First-principles data

* CaCu₃AuAl₈ in C2/m: LDA (remark: doubtful: it includes the strain energy of another functional's geometry) E_mix (ref. CaCu₄Al₈ and CaAu₄Al₈, both I4/mmm) -5.219 meV per atom